When the (010) face of Cd2P3I (C2/c) (13.9 Å film) is calculated with HSE, the average distance from each atom to its closest neighbor is 2.450 Å, the extent of the slab's atomic coordinates along the surface normal is 13.39 Å and the minimum atomic pair distance r_min is 2.163 Å.

When the (001) surface of ZrB12 (Fm-3m) (3.7 Å film) is calculated with r²SCAN, the work function is 6.1 eV.

We ran r²SCAN on Zr substituting for Hf in a sheet of HfTiS2Se2 (1 in 6) and found that its unit-cell parameter a is 3.613 Å, its cell length b is 6.255 Å, its geometric thickness (center to center of the outermost atoms) is 3.001 Å, its ⟨d_NN⟩ (dopant site, 6-fold coordination) is 2.613 Å and its ΔA_atom/A_atom is 0.193 %.

We ran GGA-PBEsol on Hf2MoPtSi2 (hafnium molybdenum platinum silicide) (Pmc21) and found that its Debye temperature Θ_D from the average sound velocity is 317.3 K.

We ran HISS on intermetallic ZrAg2Sn (Fm-3m) and found that its volume per atom is 20 Å3/atom.

When a neutral Si-on-Ir antisite in LaIrSiP (P4/nmm) (32-atom cell) is calculated with HSE, the density of electronic states g(E) within roughly 0.4 eV on either side of the Fermi level is 0.269 states/eV per atom.

When W3MoSi8 (tungsten molybdenum silicide) (Cmmm) is calculated with r²SCAN, the formation energy is -0.3 eV atom⁻¹.

We ran r²SCAN+D3(BJ)-ATM on the (110) surface of Ag2SiAs2 (I-42d) (9.6 Å film) and found that its theoretical band gap E_g is 1.2 eV.

We ran r²SCAN+SOC on a Te_S center (next to 2 Sn and 1 Zr) in Sn3ZrS4Se4 (C2/m) (1 in 8) (remark: doubtful: it includes the strain energy of another functional's geometry) and found that its ΔE_sub is 0.8 eV.

When the (110) face of intermetallic Ta8Mo (I4/mmm) (13.9 Å film) is calculated with SG4, the theoretical band gap E_g is 0.0 eV.

When Y4Ga2O (yttrium gallium oxide) (I4/mmm) is calculated with GGA-PBEsol, the density of electronic states g(E) within roughly 0.2 eV on either side of the Fermi level is 0.537 states/eV per atom, the G_H is 46.02 GPa, the isotropic Young's modulus in the Voigt–Reuss–Hill (VRH) scheme is 115.5 GPa, the stiffness matrix element C11 is 172.0 GPa, the stiffness matrix element C12 is 41.82 GPa and the stiffness matrix element C13 is 40.13 GPa.

We ran LDA on a neutral S-on-Pt antisite (site 3 of 5) in Pt5S5Se3Te2 (P3m1) (45-atom cell) and found that its density of electronic states g(E) within roughly 0.4 eV on either side of the Fermi level is 0.287 states/eV per atom.

We ran r²SCAN on Mg2Hg5Te7 (magnesium mercury telluride) (Cm) and found that its theoretical highest occupied to lowest unoccupied eigenvalue gap is 0.016 eV.

When a sheet of YBiO2I2 (P4mm) (3 layers) is calculated with HSE06+D3, the theoretical band gap E_g is 1.9 eV.

When a Bi_Sr center in BaSr2Sc2O6 (barium strontium scandium oxide) (I4/mmm) (1 in 6) is calculated with PET-OMat-S+D3(BJ) (machine-learned potential), the ΔE_sub is 4.8 eV.

We ran r²SCAN on the (110) face of intermetallic Ta3WMo2 (P4/mmm) (6.8 Å film) and found that its work function is 4.7 eV.